Calculated properties

Q: What does GGA-PBEsol give for Sc substituting for Zr (site 2 of 2) in HfZr3O8 [Pmm2] (1 in 6)?
A: The lattice constant a is 3.587 Å, the lattice constant b is 7.188 Å, the unit-cell parameter c is 5.116 Å, the average distance from the dopant site to its 4 nearest neighbors is 2.090 Å and the ΔV/V (per-atom volumes) is -0.246 %.

Task: estimate the GGA-PBE result for S-MgCuAl2(0 0 1) surface (thickness t = 14.2 Å).
Answer: electron work function 4.27 eV

Q: What does PET-OMat-S (machine-learned potential) give for PtNiSi2 [Pmc2_1]?
A: The ΔHf is -0.57 eV/atom.

Q: What does PBE+D3(BJ) give for Hg_In (site 1 of 3) in ordered In0.75Ga0.25S [P3m1] (sublattice concentration 1/12)?
A: The lattice constant a is 3.820 Å, the unit-cell parameter c is 15.79 Å, the average distance from the dopant site to its 4 nearest neighbors is 2.622 Å and the ΔV/V (per-atom volumes) is -1.121 %.

Task: estimate the r²SCAN+D3(BJ) result for HgMg3S2Se2(11-20) surface [P3m1] (thickness t = 8.3 Å).
Answer: calculated band-gap energy 2.45 eV

Task: estimate the GGA-PBE result for Ni6PSn2 [P-62m].
Answer: near-Fermi-level density of states (DOS, window half-width ≈ 0.4 eV) 0.323 states/eV per atom

Q: What does HSE06@PBE give for the (0 1 0) surface plane of alumotantite (AlTaO4) (thickness t = 11.3 Å)?
A: The conduction band minimum below the vacuum level is 2.99 eV.

Task: estimate the r²SCAN result for neutral V_S (6-fold site) in CuCrS2 [R3m] (28-atom supercell).
Answer: average outward displacement of the defect's nearest neighbors -0.250 Å and maximum atomic displacement in the host lattice 0.582 Å

Q: What does GGA-PBEsol give for A-type Lu2O3(0001) surface (thickness t = 11.5 Å)?
A: The conduction band minimum below the vacuum level is 2.99 eV.
Experimentally, Lu2O3 (Ia-3) has an electron affinity of 2 eV.

Task: estimate the r²SCAN result for the (100) surface of orthorhombic Cu2GeSe3 [Imm2] (6.1 Å film).
Answer: electron work function 5.30 eV

Task: estimate the rev-vdW-DF2 result for a two-dimensional crystal of CrOCl [Pmmn] (thickness of 2 layers).
Answer: calculated band-gap energy 0.63 eV
When bulk CrOCl (Pmmn) is measured, the band gap is 2.8 eV (bulk).

Q: What does GGA-PBE give for ordered GaAs0.25P0.75 [P-43m]?
A: The mean atomic volume is 21.5 Å3/atom.